Simulation summary

According to PBEsol, orthorhombic TiTaRuCo [Pmmm] (same cell size and shape as TiTaRuAl) has a magnetic moment of 0.38 μB per atom.

According to PBE, HfTi2NbN4 [Pmm2] (at 3 GPa) has a lattice constant a of 3.069 Å, a lattice constant b of 4.375 Å, a lattice constant c of 6.174 Å, a density of 8.476 g/cm³, a mean distance to the nearest neighbour of 2.141 Å and a shortest distance from Nb to its first shell of neighbours of 2.178 Å.

According to PBE+D3(BJ), In2Ga2SSe3 [P3m1] (-1% biaxial strain in the (0001) plane) (remark: without LO-TO splitting) has a highest zone-center phonon of 298 cm⁻¹.

According to PBE0, InAl3Sb2As2 [Amm2] has a calculated band gap of 1.67 eV.

At the PBEsol level, trigonal Cd4As2S [P3m1] shows a density of states within about 0.2 eV of the Fermi level of 0.090 states/eV per atom.

According to rev-vdW-DF2, Sb2B3As5 [Fmm2] (at 0.5 GPa) has a volume of 19.2 Å³ per atom.

According to MACE-MPA-0 (machine-learned potential), HgZnTe2 [P2] has a volume of 29.5 Å³ per atom.

At the HSE06@PBE level, monoclinic Sb4S2TeSeI4 [Pm] (shear strain of +2.4% between the [010] and [100] directions) shows a calculated band gap of 1.65 eV.

According to PBE, GaAlN2 [Pm] has a volume of 11.2 Å³ per atom.

According to LDA, tetragonal WO2 [P4_2/mnm] (same cell size and shape as GeO2) has a density of states within about 0.2 eV of the Fermi level of 0.532 states/eV per atom.

At the PBEsol level, rhombohedral Al2O3 [R-3] ([0001] axis strained by +2%, remaining dimensions unchanged) shows a mean distance to the nearest neighbour of 1.862 Å, a shortest distance from O to its first shell of neighbours of 1.844 Å and a longest distance from O to its first shell of neighbours of 2.008 Å.

At the PBE level, Sr2OCl2 [Cmmm] shows a calculated band gap of 3.50 eV.